r²SCAN+rVV10 predicts that MgCu2GeSe4 [I-42m, No. 121] has a bulk modulus of 66 GPa.
DFT (r2SCAN) gives IrNiP (100) [F-43m, No. 216] (no spin) a work function of 5.2 eV.
hybrid DFT (HSE06) predicts that chalcopyrite SnZnAs2 [I-42d, No. 122] has a calculated least direct gap of 0.76 eV. In experiments on it, the band gap is 0.73 eV (chalcopyrite, 300 K).
DFT (r2SCAN) predicts that Al4Ga4Cu4Ce [I4/mmm, No. 139] has an energy of formation of -0.3 eV/atom.
strained cells' levels (r²SCAN, without spin-orbit coupling) predicts that ordered Ge0.5Si0.5S2 [I-4, No. 82] has a holes' deformation potential of 1.0 eV.
DFT (r2SCAN) gives Sc8C2N3 [C2/m, No. 12] a resistivity at 300 K of a square wire 8 nm wide in r2SCAN, with any correction for spin-orbit coupling of 48.8 μΩ cm, a Drude lifetime of the electrons at 300 K in r2SCAN, with any correction for spin-orbit coupling of 31.2 fs, a phonon-limited resistivity at 77 K by Ziman's formula of 1.55 μΩ cm, a plasma energy in r2SCAN, with any correction for spin-orbit coupling of 2.23 eV, a rise of the phonon-limited resistivity with temperature at 300 K in r2SCAN, with any correction for spin-orbit coupling of 0.475 % per K and a ratio of the highest to the lowest resistivity by direction in r2SCAN, with any correction for spin-orbit coupling of 2.45.
Boltzmann equation in r²SCAN+rVV10 gives WTeS [P-3m1, No. 164] a share of the lattice thermal conductivity that is tunnelling between modes at 300 K by the Boltzmann equation in r2SCAN of 0.08 %, a ratio of the best direction's lattice thermal conductivity to the worst's at 300 K by the Boltzmann equation in r2SCAN of 44.96, a lattice thermal conductivity in its worst direction at 300 K by the Boltzmann equation in r2SCAN of 0.93 W/(m K), a mean width of the phonons, as a share of their frequency, at 300 K by the Boltzmann equation in r2SCAN of 0.24 % and a mean lattice thermal conductivity at 300 K by the Boltzmann equation in r2SCAN of 28.19 W/(m K).
r²SCAN+rVV10 gives In5AgTe4S4 [P-42m, No. 111] a calculated band gap of 0.2 eV.